formula; space group; method; result
Mg2Ni4C; I41/amd; r2SCAN meta-GGA; "volume-normalised absorption cross-section of a small spherical particle in water over 400–700 nm 23 μm²/μm³; volume-normalised absorption cross-section of a small spherical particle in water over 700–1350 nm 6.0 μm²/μm³"
Ba5Ca3; P4/mmm; r2SCAN meta-GGA; modulus of hydrostatic compression 10.7 GPa
KHg2(SO3)Cl3; Cmc21; r2SCAN+rVV10 shifted to the HSE06 gap; "static index of refraction (electronic only) 1.90; high-frequency dielectric constant 3.59; refractive index at 589 nm 1.95; optical birefringence (λ → ∞) 0.206; refractive-index anisotropy at 589 nm 0.248; ν_d 24"
Rb2KUCl6; C2/m; r2SCAN+U; net spin moment 0.30 μB/atom
La2Ru3Ir; R-3m; r2SCAN meta-GGA; "unsigned quadrupole coupling constant (QCC) of Ru 79.4 MHz; highest nuclear quadrupole resonance frequency of ruthenium 23.8 MHz"
ordered Ti2Ge0.5Si0.5; P4/mcc; r2SCAN meta-GGA; average interband ε₂ between 800 and 2500 nm 33
CuMnSn2Se5; Cmc21; r2SCAN meta-GGA; "Cu 3d projected DOS at the Fermi level (states/eV per Cu atom) 0.56; Mn 3d projected DOS at the Fermi level (states/eV per Mn atom) 0.33; Sn 5s projected DOS at the Fermi level (states/eV per Sn atom) 0.13; Sn 5p projected DOS at the Fermi level (states/eV per Sn atom) 0.13; Se 4p projected DOS at the Fermi level (states/eV per Se atom) 0.47"
C16H30N4O2S2; P-1; r2SCAN with spin–orbit coupling; band gap E_g including spin-orbit coupling (r2SCAN) 2.94 eV
Mg30FeNbO32; P4/mmm; r2SCAN+U; "electron DOS effective mass 11 mₑ; conduction band effective density of states N_c at 300 K 8.6e+20 cm⁻³; energy separation to the next conduction band of the same spin 0.10 eV; energy separation to the opposite-spin conduction band minimum 0.21 eV; m_dh* 21 mₑ; N_v at 300 K 2.4e+21 cm⁻³"
InPS4; C2221; r2SCAN+rVV10 shifted to the HSE06 gap; "optical absorption edge at 1 μm⁻¹ (direct transitions only) 3.14 eV; theoretical onset–gap separation (E_onset − E_gap) 0.15 eV; optical absorption edge at 10 μm⁻¹ (direct transitions only) 3.53 eV; α_direct at λ = 589 nm 0.00 per μm; photovoltaic efficiency limit of a 0.5 μm film from direct optical transitions 3.3 %"
ZnS2; Pa-3; r2SCAN meta-GGA; "Zn 3d orbital occupancy per atom 10; occupied Zn 3d band center relative to the valence band maximum -6.97 eV; S 3p orbital occupancy per atom 4.7; occupied S 3p band center relative to the valence band maximum -4.04 eV"
ordered Hf0.25Zr0.75C; Pm-3m; r2SCAN meta-GGA; "Hf 5d orbital occupancy per atom 2.7; Zr 4d orbital occupancy per atom 2.7; C 2p orbital occupancy per atom 3.3; occupied C 2p band center relative to the Fermi level -2.63 eV"
HfTiAg4; P4/mmm; r2SCAN meta-GGA; "absorptive part of the interband relative permittivity at 0.5 eV 21; absorptive part of the interband relative permittivity at 0.75 eV 30; absorptive part of the interband relative permittivity at 1 eV 34; absorptive part of the interband relative permittivity at 1.25 eV 33; absorptive part of the interband relative permittivity at 1.5 eV 28; absorptive part of the interband relative permittivity at 2 eV 19"
CsAg2SbSe4; I222; r2SCAN+rVV10; "electron DOS effective mass 0.71 mₑ; conduction band effective density of states N_c at 300 K 1.5e+19 cm⁻³; energy separation to the next conduction band 1.42 eV; m_h 0.49 mₑ; m_dh* 0.49 mₑ; N_v at 300 K 8.5e+18 cm⁻³"
InCrO3; R-3; r2SCAN+U; "electron DOS effective mass 0.23 mₑ; conduction band effective density of states N_c at 300 K 2.7e+18 cm⁻³; energy separation to the next conduction band of the same spin 1.19 eV; energy separation to the opposite-spin conduction band minimum 0.13 eV; m_h 2.4 mₑ; m_dh* 4.7 mₑ"
AgBiO2; C2/m; r2SCAN with spin–orbit coupling; "valence-band spin splitting Δ_v 0.00 meV; linear spin-splitting coefficient for holes 0.00 eV Å; conduction band spin-splitting energy 0.00 meV; spin-splitting parameter α of the conduction band 0.00 eV Å"
Nb4SnC2Bi; P-6m2; r2SCAN meta-GGA; "absorptive part of the interband relative permittivity at 0.5 eV 65; absorptive part of the interband relative permittivity at 0.75 eV 39; absorptive part of the interband relative permittivity at 1 eV 42; absorptive part of the interband relative permittivity at 1.25 eV 34; absorptive part of the interband relative permittivity at 1.5 eV 29; absorptive part of the interband relative permittivity at 2 eV 18"
RhPt5In2; Pbam; r2SCAN meta-GGA; theoretical VBM–CBM gap 0.00 eV
PbMnSn2Cl8; P-1; r2SCAN+U+rVV10; mean combined spin moment of each Mn atom and the polarization it induces 5 μ_B
Cs2LaUSe4; P2/m; r2SCAN+rVV10; "minimum U–Se interatomic distance 2.97 Å; minimum La–Se interatomic distance 3.02 Å; minimum Cs–Se interatomic distance 3.59 Å"
ThBC; P4122; r2SCAN meta-GGA; "elastic constant C11 224 GPa; elastic constant C12 128 GPa; elastic constant C13 46.7 GPa; elastic constant C33 315 GPa; elastic constant C44 61.8 GPa; elastic constant C66 107 GPa"
BaInBi3; Pmn21; r2SCAN+rVV10; "volume-normalised absorption cross-section of a small spherical particle in water over 400–700 nm 15 μm²/μm³; volume-normalised absorption cross-section of a small spherical particle in water over 700–1350 nm 5.6 μm²/μm³"
CaY2Sb2; P4/mbm; r2SCAN+rVV10; average interband ε₂ between 800 and 2500 nm 17
TiNb3Ga2N2; P3m1; r2SCAN meta-GGA; "volume-normalised absorption cross-section of a small spherical particle in water over 400–700 nm 11 μm²/μm³; volume-normalised absorption cross-section of a small spherical particle in water over 700–1350 nm 4.4 μm²/μm³"
PdInTe4; C2/m; r2SCAN+rVV10; "lightness (L*) 84; CIELAB a* 2; colour coordinate b* 4; chroma (C*_ab) 5"
Na6MnS4; P63mc; r2SCAN meta-GGA; "mean Bader basin volume V_Bader of Na 10.1 Å^3; mean Bader basin volume V_Bader of Mn 13.4 Å^3; mean Bader basin volume V_Bader of S 41.0 Å^3"
BaPb2(CO3)2F2; R-3m; r2SCAN+rVV10 shifted to the HSE06 gap; "static index of refraction (electronic only) 1.91; high-frequency dielectric constant 3.65; refractive index at 589 nm 1.95; optical birefringence (λ → ∞) 0.176; refractive-index anisotropy at 589 nm 0.195; ν_d 32"
CuPtO2; Pmmm; r2SCAN+U; "electric field gradient (EFG) V_zz at copper nuclei 4.43 ×10²¹ V/m²; EFG asymmetry parameter η at the Cu site 0.23; unsigned quadrupole coupling constant (QCC) of Cu 23.5 MHz; highest nuclear quadrupole resonance frequency of copper 11.9 MHz; electric field gradient (EFG) V_zz at oxygen nuclei -5.34 ×10²¹ V/m²; EFG asymmetry parameter η at the O site 0.50"
CaGaTeO5; C2/c; r2SCAN meta-GGA; theoretical VBM–CBM gap 0.00 eV
NaMnCrF6; P321; r2SCAN+U; "band gap pressure coefficient -38.9 meV/GPa; theoretical hydrostatic deformation potential of the gap (dE_g/dlnV) 2.22 eV; theoretical hydrostatic deformation potential of the lowest direct gap (dE/d ln V) 2.27 eV; d(log moment)/d(log volume) 0.03; modulus of hydrostatic compression 57.0 GPa"
La3Mn2Ga9; Immm; r2SCAN meta-GGA; "Ga 4s orbital occupancy per atom 1.0; occupied Ga 4s band center relative to the Fermi level -6.77 eV; Ga 4p orbital occupancy per atom 2.1; occupied Ga 4p band center relative to the Fermi level -3.15 eV"
Ta3W; Cm; r2SCAN meta-GGA; electronic density of states at the Fermi level N(E_F) 0.99 per eV per atom